Relaxed structures from a DFT study of these cases:
- tetraisopropoxohafnium adsorbed on a full inhibitor layer of acetic acid (bound by AcOH → C2H3O2* + ½ H2; 6.7 per nm²) on bare Cu(111)
- the reaction [C2H3O2]* + Hf(OiPr)4 → OiPr* + [C2H3O2]Hf(OiPr)3* (Hf(OiPr)4 = tetraisopropoxohafnium) at a full inhibitor layer of acetic acid (bound by AcOH → C2H3O2* + ½ H2; 6.7 per nm²) on bare Cu(111)
- the reaction Hf(OiPr)4 → Hf(OiPr)3* + OiPr* (Hf(OiPr)4 = tetraisopropoxohafnium) at a full inhibitor layer of acetic acid (bound by AcOH → C2H3O2* + ½ H2; 6.7 per nm²) on bare Cu(111)
- the reaction Hf(OiPr)4 → C12H27HfO4* + H* (by C-H scission; Hf(OiPr)4 = tetraisopropoxohafnium) at a full inhibitor layer of acetic acid (bound by AcOH → C2H3O2* + ½ H2; 6.7 per nm²) on bare Cu(111)
- tetraisopropoxohafnium adsorbed on a full inhibitor layer of acetic acid (bound by AcOH → C2H3O2* + ½ H2; 6.7 per nm²), less one molecule per cell, on bare Cu(111)
- the reaction [C2H3O2]* + Hf(OiPr)4 → OiPr* + [C2H3O2]Hf(OiPr)3* (Hf(OiPr)4 = tetraisopropoxohafnium) at a full inhibitor layer of acetic acid (bound by AcOH → C2H3O2* + ½ H2; 6.7 per nm²), less one molecule per cell, on bare Cu(111)
- the reaction Hf(OiPr)4 → C12H27HfO4* + H* (by C-H scission; Hf(OiPr)4 = tetraisopropoxohafnium) at a full inhibitor layer of acetic acid (bound by AcOH → C2H3O2* + ½ H2; 6.7 per nm²), less one molecule per cell, on bare Cu(111)
- the reaction Hf(OiPr)4 → Hf(OiPr)3* + OiPr* (Hf(OiPr)4 = tetraisopropoxohafnium) at a full inhibitor layer of acetic acid (bound by AcOH → C2H3O2* + ½ H2; 6.7 per nm²), less one molecule per cell, on bare Cu(111)

They can include metastable forms and reference structures, such as a clean host or a free molecule. Learned potentials proposed many of the starting structures, and made any amorphous part.

A slab (C30Cu108H55HfO22), relaxed in r2SCAN+rVV10 with the first 54 atoms held:
216
Lattice="13.0813 0 0 -6.5407 11.3288 0 0 0 30" pbc="T T F"
Cu 2.907 0 6
Cu 7.267 0 6
Cu 11.628 0 6
Cu 0.727 1.259 6
Cu 5.087 1.259 6
Cu 9.448 1.259 6
Cu -1.454 2.518 6
Cu 2.907 2.518 6
Cu 7.267 2.518 6
Cu 0.727 3.776 6
Cu 5.087 3.776 6
Cu 9.448 3.776 6
Cu -1.454 5.035 6
Cu 2.907 5.035 6
Cu 7.267 5.035 6
Cu -3.634 6.294 6
Cu 0.727 6.294 6
Cu 5.087 6.294 6
Cu -1.454 7.553 6
Cu 2.907 7.553 6
Cu 7.267 7.553 6
Cu -3.634 8.811 6
Cu 0.727 8.811 6
Cu 5.087 8.811 6
Cu -5.814 10.07 6
Cu -1.453 10.07 6
Cu 2.907 10.07 6
Cu 1.454 0 8.056
Cu 5.814 0 8.056
Cu 10.174 0 8.056
Cu -0.727 1.259 8.056
Cu 3.634 1.259 8.056
Cu 7.994 1.259 8.056
Cu 1.454 2.518 8.056
Cu 5.814 2.518 8.056
Cu 10.174 2.518 8.056
Cu -0.727 3.776 8.056
Cu 3.634 3.776 8.056
Cu 7.994 3.776 8.056
Cu -2.907 5.035 8.056
Cu 1.454 5.035 8.056
Cu 5.814 5.035 8.056
Cu -0.727 6.294 8.056
Cu 3.634 6.294 8.056
Cu 7.994 6.294 8.056
Cu -2.907 7.553 8.056
Cu 1.454 7.553 8.056
Cu 5.814 7.553 8.056
Cu -5.087 8.811 8.056
Cu -0.727 8.811 8.056
Cu 3.634 8.811 8.056
Cu -2.907 10.07 8.056
Cu 1.454 10.07 8.056
Cu 5.814 10.07 8.056
Cu 2.202 1.236 10.103
Cu 6.52 1.231 10.098
Cu 10.881 1.231 10.09
Cu -0.007 2.515 10.095
Cu 8.725 2.507 10.094
Cu 2.159 3.731 10.132
Cu 6.526 3.739 10.103
Cu 10.879 3.778 10.121
Cu -0.019 4.99 10.103
Cu 4.364 5.004 10.102
Cu 8.701 5.016 10.08
Cu -2.194 6.283 10.096
Cu 2.185 6.285 10.061
Cu 6.506 6.278 10.095
Cu -0.019 7.543 10.09
Cu 4.359 7.545 10.141
Cu 8.711 7.561 10.079
Cu 2.188 8.818 10.091
Cu 6.532 8.802 10.112
Cu -0.003 10.03 10.084
Cu -4.357 10.062 10.137
Cu 4.364 10.056 10.142
Cu -2.181 11.318 10.142
Cu 2.173 11.326 10.127
Cu 6.531 11.327 10.071
Cu 4.353 2.506 10.174
Cu -2.202 8.798 10.162
Cu 0.753 1.292 12.042
Cu 0.732 6.232 12.019
Cu 9.407 6.292 12.047
Cu 7.286 2.457 12.08
Cu 11.616 2.517 12.096
Cu 2.877 5.015 12.056
Cu 7.237 4.991 12.065
Cu 2.882 7.518 12.107
Cu 7.236 7.533 12.08
Cu 0.753 8.724 12.115
Cu -5.828 10.108 12.084
Cu 0.723 11.245 12.082
Cu 11.652 0.043 12.177
Cu 5.104 1.258 12.198
Cu 9.456 1.274 12.197
Cu 2.899 2.525 12.211
Cu 5.111 3.771 12.204
Cu 9.441 3.822 12.158
Cu -1.474 5.017 12.162
Cu 5.024 6.275 12.168
Cu -1.452 7.538 12.154
Cu -3.662 8.806 12.219
Cu 5.088 8.791 12.194
Cu -1.432 10.018 12.151
Cu 2.928 10.095 12.155
Cu -3.624 11.311 12.184
Cu 0.689 3.776 12.253
H 10.927 1.323 13.045
O -1.614 6.33 13.819
O 7.906 6.674 13.804
O -0.209 10.495 13.843
O 8.195 1.862 13.904
O 1.841 8.113 13.869
O 6.403 10.86 13.887
O 2.794 0.059 14.145
O 9.113 3.888 14.139
O 5.614 4.057 14.129
O 4.815 6.15 14.134
O 5.41 1.167 14.199
O 2.806 2.303 14.159
O 0.269 3.571 14.204
O -3.939 8.488 14.215
O 5.502 8.837 14.182
O 2.86 10.076 14.186
H 2.619 4.745 14.437
C 5.942 0.122 14.612
C 8.511 2.89 14.598
C 8.56 7.443 14.593
C 2.457 8.97 14.605
C 6.1 9.848 14.611
C 2.789 1.178 14.729
C 5.235 5.115 14.714
H 1.444 6.018 14.763
C 1.862 5.083 15.149
C -1.428 6.469 15.08
H -0.188 8.178 15.122
H 11.094 2.632 15.195
C 0.787 4.048 15.244
H -1.903 8.522 15.207
H 10.594 0.892 15.256
H 12.249 1.403 15.595
C -1.126 7.847 15.573
C 11.195 1.68 15.715
O -1.502 5.49 15.857
H 3.602 7.859 15.929
C 8.087 2.881 16.034
H 7.002 3.009 16.033
C 8.608 7.031 16.034
C 2.743 8.533 16.007
H -5.437 9.722 16.026
C 6.563 9.883 16.039
H 2.311 5.28 16.12
H 8.987 6.01 16.098
C -0.399 11.235 16.084
C 2.735 1.189 16.232
C 5.283 5.125 16.22
H 0.615 10.87 16.26
O 0.404 3.688 16.41
H 7.592 7.034 16.432
H 1.908 7.967 16.42
H -1.087 10.457 16.419
H 1.772 1.599 16.546
H 8.292 1.91 16.482
H 6.322 5.062 16.545
H 6.401 10.869 16.472
H 2.866 0.19 16.642
H 5.955 0.819 16.643
H 3.505 1.861 16.613
H 8.565 3.677 16.6
H 4.761 4.249 16.609
H 4.837 6.033 16.618
H -3.842 7.691 16.624
H 6.08 9.109 16.633
H 3.012 9.374 16.643
H -1.047 7.865 16.657
C 10.896 1.834 17.157
H 9.515 0.222 17.398
O 11.06 2.892 17.756
Hf -0.766 4.846 17.828
C 10.386 0.641 17.907
O 0.42 6.411 17.921
H 4.608 11.185 17.891
H 3.052 6.385 18.198
H 1.326 8.131 18.523
O -2.407 5.594 18.595
H 8.092 4.89 18.669
H 10.144 0.897 18.936
C 1.145 7.112 18.903
H 0.282 1.328 18.969
H 1.852 2.142 18.959
H 8.671 7.318 19.03
C 2.49 6.436 19.132
H 9.102 3.622 19.385
O -0.015 3.949 19.363
C 8.696 4.622 19.541
H 2.329 5.417 19.492
C 1.032 1.816 19.599
C 9.825 5.63 19.708
C -3.801 7.04 19.894
H 3.088 6.981 19.868
H -0.621 7.697 19.994
H -2.985 7.757 19.983
C 0.346 7.232 20.194
H 1.413 1.085 20.316
C 0.411 3.013 20.306
H 8.046 4.607 20.418
H 11.537 2.165 20.59
H -2.678 5.358 20.607
H 0.169 6.241 20.618
H 8.659 7.106 20.79
H 1.186 3.483 20.934
H 0.881 7.839 20.928
C -0.755 2.611 21.198
H -1.167 3.488 21.7
H -0.442 1.89 21.957

A slab (C18Cu108H27O18), relaxed in r2SCAN+rVV10 with the first 54 atoms held:
171
Lattice="13.0813 0 0 -6.5407 11.3288 0 0 0 25" pbc="T T F"
Cu 2.907 0 6
Cu 7.267 0 6
Cu 11.628 0 6
Cu 0.727 1.259 6
Cu 5.087 1.259 6
Cu 9.448 1.259 6
Cu -1.454 2.518 6
Cu 2.907 2.518 6
Cu 7.267 2.518 6
Cu 0.727 3.776 6
Cu 5.087 3.776 6
Cu 9.448 3.776 6
Cu -1.454 5.035 6
Cu 2.907 5.035 6
Cu 7.267 5.035 6
Cu -3.634 6.294 6
Cu 0.727 6.294 6
Cu 5.087 6.294 6
Cu -1.454 7.553 6
Cu 2.907 7.553 6
Cu 7.267 7.553 6
Cu -3.634 8.811 6
Cu 0.727 8.811 6
Cu 5.087 8.811 6
Cu -5.814 10.07 6
Cu -1.453 10.07 6
Cu 2.907 10.07 6
Cu 1.454 0 8.056
Cu 5.814 0 8.056
Cu 10.174 0 8.056
Cu -0.727 1.259 8.056
Cu 3.634 1.259 8.056
Cu 7.994 1.259 8.056
Cu 1.454 2.518 8.056
Cu 5.814 2.518 8.056
Cu 10.174 2.518 8.056
Cu -0.727 3.776 8.056
Cu 3.634 3.776 8.056
Cu 7.994 3.776 8.056
Cu -2.907 5.035 8.056
Cu 1.454 5.035 8.056
Cu 5.814 5.035 8.056
Cu -0.727 6.294 8.056
Cu 3.634 6.294 8.056
Cu 7.994 6.294 8.056
Cu -2.907 7.553 8.056
Cu 1.454 7.553 8.056
Cu 5.814 7.553 8.056
Cu -5.087 8.811 8.056
Cu -0.727 8.811 8.056
Cu 3.634 8.811 8.056
Cu -2.907 10.07 8.056
Cu 1.454 10.07 8.056
Cu 5.814 10.07 8.056
Cu 6.496 1.238 10.101
Cu 10.903 1.231 10.067
Cu 2.185 1.26 10.105
Cu -0.026 2.521 10.111
Cu 8.71 2.493 10.093
Cu 10.874 3.738 10.098
Cu 2.155 3.761 10.147
Cu 6.508 3.774 10.084
Cu 0.009 5.032 10.095
Cu 4.336 5.009 10.145
Cu 8.717 5.017 10.133
Cu -2.189 6.288 10.082
Cu 6.524 6.296 10.082
Cu 8.731 7.525 10.088
Cu -2.169 8.81 10.06
Cu 6.507 8.789 10.079
Cu -4.361 10.041 10.088
Cu 4.334 10.017 10.122
Cu 0.015 10.063 10.099
Cu -2.2 11.327 10.105
Cu 2.193 11.3 10.113
Cu 6.546 11.293 10.072
Cu 4.339 2.503 10.174
Cu 2.162 6.27 10.159
Cu 4.34 7.519 10.157
Cu 0.017 7.551 10.156
Cu 2.159 8.796 10.157
Cu 7.251 2.526 12.043
Cu -1.515 5.001 12.021
Cu 7.305 0.065 12.089
Cu 0.68 1.215 12.064
Cu 9.481 1.224 12.087
Cu 7.255 5.054 12.079
Cu -1.466 7.549 12.087
Cu 7.31 7.554 12.05
Cu -3.577 8.809 12.076
Cu -1.433 10.093 12.058
Cu 7.255 10.055 12.096
Cu -3.695 11.292 12.117
Cu 5.127 11.274 12.055
Cu 5.041 1.202 12.231
Cu 2.828 2.495 12.2
Cu 11.591 2.462 12.157
Cu 0.631 3.741 12.172
Cu 5.091 3.702 12.191
Cu 9.395 3.763 12.189
Cu 2.886 5.01 12.18
Cu 9.447 6.243 12.19
Cu 0.65 6.281 12.211
Cu 5.097 6.256 12.169
Cu 2.864 7.528 12.166
Cu 5.101 8.77 12.197
Cu 0.69 8.872 12.248
Cu 2.948 10.06 12.215
O -2.418 8.347 13.76
O 7.657 8.671 13.768
O 10.563 1.688 13.864
O 6.284 5.773 13.879
O 7.462 0.268 14.02
O 0.019 3.887 14.08
O 2.922 4.9 14.123
O 0.009 6.134 14.115
O 2.796 7.664 14.084
O 0.227 9.464 14.146
O -3.803 11.139 14.07
O 4.78 0.734 14.156
O 2.706 2.67 14.163
O 9.28 3.491 14.189
O 5.582 3.668 14.161
O -3.448 6.417 14.22
O 5.475 8.652 14.195
O 3.087 9.887 14.188
C 9.851 2.455 14.604
C 6.104 4.721 14.59
C -2.874 7.467 14.576
C 6.66 8.66 14.574
C 3.716 0.316 14.688
C 2.798 3.797 14.719
C -0.157 5.003 14.651
C 2.999 8.741 14.706
C 0.53 10.581 14.658
C 9.679 2.066 16.043
C 6.601 4.786 16.004
H -1.757 5.029 16.018
H 7.671 5.001 15.966
C -2.655 7.776 16.026
C 6.984 8.674 16.036
C -0.666 4.963 16.068
C 3.612 0.387 16.189
H 8.612 1.943 16.233
C 2.78 3.844 16.224
H -1.582 7.903 16.181
C 3.116 8.608 16.201
H -3.136 8.729 16.249
H -5.46 9.536 16.242
C 0.437 10.736 16.151
H 10.206 1.14 16.256
H 7.555 7.775 16.274
H 6.449 0.332 16.374
H 3.768 7.763 16.423
H 2.567 0.441 16.489
H 6.426 3.847 16.523
H -0.396 4.023 16.545
H 6.106 5.608 16.526
H 4.161 1.25 16.559
H 2.151 3.052 16.626
H 3.801 3.684 16.578
H 2.446 4.822 16.565
H -0.295 5.812 16.638
H 2.13 8.381 16.611
H 6.081 8.716 16.639
H -0.064 9.886 16.61
H -2.481 10.819 16.621
H 1.448 10.821 16.55
H 10.042 2.87 16.686
H -3.048 6.995 16.672
H 3.502 9.52 16.652

A slab (C30Cu108H55HfO22), relaxed in r2SCAN+rVV10 with the first 54 atoms held:
216
Lattice="13.0813 0 0 -6.5407 11.3288 0 0 0 30" pbc="T T F"
Cu 2.907 0 6
Cu 7.267 0 6
Cu 11.628 0 6
Cu 0.727 1.259 6
Cu 5.087 1.259 6
Cu 9.448 1.259 6
Cu -1.454 2.518 6
Cu 2.907 2.518 6
Cu 7.267 2.518 6
Cu 0.727 3.776 6
Cu 5.087 3.776 6
Cu 9.448 3.776 6
Cu -1.454 5.035 6
Cu 2.907 5.035 6
Cu 7.267 5.035 6
Cu -3.634 6.294 6
Cu 0.727 6.294 6
Cu 5.087 6.294 6
Cu -1.454 7.553 6
Cu 2.907 7.553 6
Cu 7.267 7.553 6
Cu -3.634 8.811 6
Cu 0.727 8.811 6
Cu 5.087 8.811 6
Cu -5.814 10.07 6
Cu -1.453 10.07 6
Cu 2.907 10.07 6
Cu 1.454 0 8.056
Cu 5.814 0 8.056
Cu 10.174 0 8.056
Cu -0.727 1.259 8.056
Cu 3.634 1.259 8.056
Cu 7.994 1.259 8.056
Cu 1.454 2.518 8.056
Cu 5.814 2.518 8.056
Cu 10.174 2.518 8.056
Cu -0.727 3.776 8.056
Cu 3.634 3.776 8.056
Cu 7.994 3.776 8.056
Cu -2.907 5.035 8.056
Cu 1.454 5.035 8.056
Cu 5.814 5.035 8.056
Cu -0.727 6.294 8.056
Cu 3.634 6.294 8.056
Cu 7.994 6.294 8.056
Cu -2.907 7.553 8.056
Cu 1.454 7.553 8.056
Cu 5.814 7.553 8.056
Cu -5.087 8.811 8.056
Cu -0.727 8.811 8.056
Cu 3.634 8.811 8.056
Cu -2.907 10.07 8.056
Cu 1.454 10.07 8.056
Cu 5.814 10.07 8.056
Cu 8.737 0.006 10.096
Cu 2.195 1.244 10.104
Cu 6.511 1.256 10.106
Cu 10.898 1.252 10.077
Cu -0.013 2.519 10.124
Cu 8.714 2.497 10.104
Cu 2.178 3.751 10.141
Cu 6.511 3.753 10.096
Cu 10.889 3.759 10.128
Cu -0.02 5.002 10.078
Cu 4.349 5.009 10.141
Cu 8.705 5.021 10.074
Cu -2.207 6.281 10.099
Cu 2.189 6.267 10.081
Cu 6.523 6.287 10.096
Cu -0.015 7.538 10.086
Cu 4.355 7.525 10.139
Cu -4.368 7.564 10.08
Cu -2.182 8.8 10.118
Cu 2.182 8.802 10.087
Cu 6.531 8.797 10.135
Cu 0.004 10.044 10.082
Cu 4.34 10.036 10.097
Cu 6.554 11.29 10.086
Cu 4.347 2.493 10.175
Cu -4.374 10.063 10.165
Cu -2.195 11.307 10.154
Cu 0.708 6.241 12.015
Cu 0.756 11.325 12.041
Cu 5.092 11.305 12.027
Cu 0.698 1.23 12.055
Cu 7.272 2.471 12.126
Cu 9.441 3.806 12.11
Cu -1.506 4.989 12.133
Cu 7.222 5.015 12.057
Cu 9.391 6.291 12.083
Cu -1.435 7.504 12.131
Cu 2.88 7.532 12.12
Cu 7.27 7.547 12.114
Cu 0.743 8.749 12.107
Cu -3.578 8.816 12.133
Cu -1.382 10.018 12.13
Cu 2.877 10.105 12.132
Cu 5.127 1.205 12.223
Cu 9.461 1.243 12.182
Cu 2.872 2.487 12.189
Cu 11.618 2.489 12.182
Cu 5.079 3.739 12.184
Cu 0.679 3.762 12.169
Cu 2.89 5.046 12.159
Cu 5.101 6.294 12.176
Cu 5.032 8.809 12.157
Cu 7.223 10.05 12.247
Cu -3.66 11.313 12.202
O 10.569 1.862 13.742
O 8.129 3.685 13.717
O -1.557 6.164 13.805
O 8.308 6.804 13.835
O 1.722 8.09 13.903
O -0.889 10.014 14.041
O 2.735 2.354 14.14
O 5.212 3.903 14.134
O 0.661 4.298 14.07
O 2.678 5.265 14.105
O 5.409 6.138 14.114
O -3.433 8.574 14.095
O 4.95 8.868 14.121
O 2.427 10.194 14.125
O 2.725 0.113 14.162
O 5.386 0.904 14.187
H 0.146 1.538 14.171
O 7.004 9.758 14.218
H 11.277 0.001 14.298
C -4.176 7.682 14.556
C 2.158 9.067 14.602
C 11.201 1.021 14.715
C 2.727 1.238 14.727
C 1.663 4.781 14.671
C 5.303 5.027 14.698
C 5.959 9.292 14.747
C -0.972 11.096 14.691
H 7.749 1.462 15.013
C 8.262 3.5 14.97
C -0.499 1.525 15.063
C -1.383 6.099 15.061
H 0.151 7.464 15.338
H 6.454 2.549 15.416
H -1.424 8.189 15.427
H -0.536 2.542 15.452
C 7.518 2.369 15.574
O 8.963 4.272 15.682
O -1.609 5.053 15.724
C -0.854 7.314 15.738
H 9.398 0.451 15.751
H -0.031 0.864 15.795
C 10.345 0.936 15.962
C -4.359 7.613 16.037
H 3.133 8.028 16.143
C 2.372 8.807 16.066
C 2.723 1.28 16.233
C 1.643 4.804 16.176
C 5.336 5.046 16.206
C -0.825 10.974 16.187
H 7.867 6.994 16.298
C 5.884 9.244 16.253
H 10.146 1.937 16.352
H -4.466 8.624 16.428
H 0.111 10.463 16.417
H 2.516 4.256 16.531
H 6.374 5.15 16.538
H 1.746 5.834 16.523
H -3.466 7.18 16.49
H 1.461 8.428 16.529
H 3.662 1.727 16.568
H 1.913 1.925 16.572
H 7.762 2.254 16.625
H 4.934 4.122 16.616
H 0.731 4.365 16.575
H 4.772 5.902 16.577
H 5.898 8.2 16.571
H 2.704 9.704 16.583
H 4.939 9.67 16.58
H -1.64 10.351 16.563
H 2.615 0.283 16.655
H 5.693 0.614 16.678
H 6.713 9.78 16.709
H 10.866 0.393 16.751
H -0.838 7.191 16.819
Hf 10.31 4.313 17.346
O -1.205 3.322 17.951
H 8.154 0.84 18.267
H 0.537 1.344 18.346
O -2.736 6.004 18.269
H 6.421 2.748 18.393
H -2.429 8.616 18.384
O 9.04 3.386 18.479
H 11.98 0.761 18.669
H 8.796 7.102 19.017
C -0.297 1.392 19.051
H 1.199 3.696 19.064
C 8.54 1.164 19.236
C -0.768 2.83 19.2
H 9.607 0.937 19.272
C -3.252 6.835 19.286
C -2.421 8.106 19.349
C 8.314 2.658 19.431
C 6.84 3.03 19.362
H 6.714 4.107 19.486
H -1.386 7.861 19.6
C 0.336 3.731 19.733
H -0.013 4.764 19.785
H -1.613 2.849 19.908
H 8.034 0.592 20.017
H 0.033 0.989 20.011
H 6.274 2.521 20.145
H -2.811 8.789 20.106
H 8.692 2.931 20.429
H 9.221 5.18 20.524
C -3.265 6.09 20.61
H 0.654 3.417 20.73
H -2.246 5.811 20.889
H -3.686 6.71 21.404

A slab (C30Cu108H55HfO22), relaxed in r2SCAN+rVV10 with the first 54 atoms held:
216
Lattice="13.0813 0 0 -6.5407 11.3288 0 0 0 30" pbc="T T F"
Cu 2.907 0 6
Cu 7.267 0 6
Cu 11.628 0 6
Cu 0.727 1.259 6
Cu 5.087 1.259 6
Cu 9.448 1.259 6
Cu -1.454 2.518 6
Cu 2.907 2.518 6
Cu 7.267 2.518 6
Cu 0.727 3.776 6
Cu 5.087 3.776 6
Cu 9.448 3.776 6
Cu -1.454 5.035 6
Cu 2.907 5.035 6
Cu 7.267 5.035 6
Cu -3.634 6.294 6
Cu 0.727 6.294 6
Cu 5.087 6.294 6
Cu -1.454 7.553 6
Cu 2.907 7.553 6
Cu 7.267 7.553 6
Cu -3.634 8.811 6
Cu 0.727 8.811 6
Cu 5.087 8.811 6
Cu -5.814 10.07 6
Cu -1.453 10.07 6
Cu 2.907 10.07 6
Cu 1.454 0 8.056
Cu 5.814 0 8.056
Cu 10.174 0 8.056
Cu -0.727 1.259 8.056
Cu 3.634 1.259 8.056
Cu 7.994 1.259 8.056
Cu 1.454 2.518 8.056
Cu 5.814 2.518 8.056
Cu 10.174 2.518 8.056
Cu -0.727 3.776 8.056
Cu 3.634 3.776 8.056
Cu 7.994 3.776 8.056
Cu -2.907 5.035 8.056
Cu 1.454 5.035 8.056
Cu 5.814 5.035 8.056
Cu -0.727 6.294 8.056
Cu 3.634 6.294 8.056
Cu 7.994 6.294 8.056
Cu -2.907 7.553 8.056
Cu 1.454 7.553 8.056
Cu 5.814 7.553 8.056
Cu -5.087 8.811 8.056
Cu -0.727 8.811 8.056
Cu 3.634 8.811 8.056
Cu -2.907 10.07 8.056
Cu 1.454 10.07 8.056
Cu 5.814 10.07 8.056
Cu 2.172 1.24 10.148
Cu 10.914 1.249 10.059
Cu 6.513 1.267 10.109
Cu 0.011 2.496 10.13
Cu 8.696 2.524 10.074
Cu 6.503 3.761 10.114
Cu -0.031 4.986 10.103
Cu 8.695 5.025 10.085
Cu -2.205 6.261 10.089
Cu 2.189 6.262 10.087
Cu 6.519 6.283 10.113
Cu 0.005 7.541 10.058
Cu 4.353 7.52 10.132
Cu 8.709 7.555 10.079
Cu -2.193 8.817 10.071
Cu 2.19 8.801 10.09
Cu 6.535 8.791 10.136
Cu 0.002 10.043 10.076
Cu 4.351 10.05 10.112
Cu -2.196 11.317 10.148
Cu 2.183 11.307 10.059
Cu 6.557 11.296 10.116
Cu 4.345 2.493 10.181
Cu 2.172 3.747 10.153
Cu 10.89 3.756 10.153
Cu 4.338 5.005 10.152
Cu -4.376 10.063 10.157
Cu 7.297 0.004 12.031
Cu 9.43 1.274 12.018
Cu 0.672 6.263 12.02
Cu -1.44 7.51 12.021
Cu 11.571 2.536 12.144
Cu 9.433 3.778 12.131
Cu 7.242 5.008 12.092
Cu 9.414 6.281 12.088
Cu 2.879 7.537 12.116
Cu 7.287 7.513 12.142
Cu -3.566 8.787 12.101
Cu 0.736 8.761 12.104
Cu 5.039 8.797 12.131
Cu -1.388 10.01 12.103
Cu 5.037 11.287 12.069
Cu 0.748 1.22 12.18
Cu 5.139 1.196 12.229
Cu 2.891 2.481 12.204
Cu 7.276 2.481 12.158
Cu 5.078 3.742 12.204
Cu 0.669 3.777 12.186
Cu 2.857 5.044 12.177
Cu -1.512 5.065 12.231
Cu 5.089 6.282 12.181
Cu 7.253 10.007 12.222
Cu 2.861 10.138 12.152
Cu -3.636 11.288 12.205
O 12.25 1.176 13.453
O 8.103 3.656 13.786
O 1.839 8.119 13.834
O 8.19 6.918 13.936
O -3.331 8.518 14.03
O -0.809 9.908 13.992
O 0.664 4.041 14.146
O 2.571 5.219 14.117
O 5.299 6.164 14.124
O 4.98 8.898 14.076
O 2.83 0.064 14.171
O 5.517 0.799 14.173
O 2.849 2.304 14.157
O 5.203 3.925 14.154
O -1.99 5.091 14.196
O 7.062 9.712 14.191
O 2.506 10.22 14.194
H 9.822 1.614 14.334
H 0.148 6.737 14.612
C -4.131 7.717 14.573
C 2.245 9.065 14.599
C 2.913 1.187 14.737
C 1.622 4.638 14.71
C 5.246 5.053 14.717
H -1.317 7.692 14.704
C 6.008 9.258 14.712
C -0.826 10.983 14.658
C 11.794 0.975 14.811
H 10.886 2.917 14.925
H 4.912 11.268 14.883
C 10.612 1.867 15.055
C 8.143 3.547 15.064
H 7.794 1.464 15.19
C -1.585 5.642 15.236
C -0.761 6.888 15.197
H 6.394 2.465 15.454
H 0.64 0.487 15.587
H 0.247 2.226 15.6
C 7.457 2.378 15.678
C -0.145 1.221 15.764
O 8.715 4.402 15.783
C 2.408 8.7 16.044
H 10.208 1.719 16.058
C -4.155 7.718 16.071
H 3.154 7.904 16.089
C -0.542 10.839 16.132
C 3.116 1.221 16.23
C 1.636 4.686 16.214
C 5.277 5.089 16.223
H -0.497 7.207 16.204
C 5.938 9.128 16.212
H 0.523 10.624 16.248
H 4.022 1.795 16.434
O -1.864 5.184 16.406
H -3.174 7.411 16.444
H 1.471 8.302 16.434
H -4.304 8.746 16.4
H 1.886 5.693 16.549
H 8.16 7.061 16.468
H 5.911 8.064 16.457
H -1.099 9.988 16.525
H 3.205 0.217 16.638
H 2.426 4.019 16.565
H 4.976 4.133 16.646
H 0.68 4.375 16.629
H 6.295 5.314 16.558
H 4.619 5.881 16.581
H 2.732 9.551 16.637
H 5.012 9.574 16.573
H 5.764 0.413 16.685
H 2.282 1.736 16.705
H 7.649 2.331 16.746
H 6.788 9.6 16.696
H -0.487 1.134 16.8
Hf 9.701 4.576 17.719
H 9.077 0.12 17.84
O 9.502 2.696 18.129
H 10.794 0.387 18.179
H -0.031 6.276 18.233
O 8.146 5.541 18.345
C 9.796 0.384 18.62
H 6.768 7.014 18.577
H 0.195 3.853 18.98
H -4.07 7.979 18.996
H 7.315 1.462 19.079
C 9.448 1.755 19.177
O -2.191 5.011 19.179
C 7.492 6.454 19.19
C -0.358 6.552 19.237
H -1.053 7.39 19.159
H 3.22 10.949 19.4
C 8.066 1.769 19.811
H 6.053 4.971 19.807
H 0.512 6.873 19.815
C 8.488 7.437 19.786
H 10.193 2.038 19.936
C -1.04 5.359 19.895
C -0.109 4.159 19.985
H 7.817 2.773 20.157
C 6.729 5.696 20.263
H -3.852 6.897 20.379
H 7.982 8.163 20.426
H -0.616 3.318 20.461
H 0.787 4.396 20.562
H 8.019 1.085 20.661
H 7.431 5.16 20.906
H -1.345 5.646 20.913
H 6.143 6.378 20.884
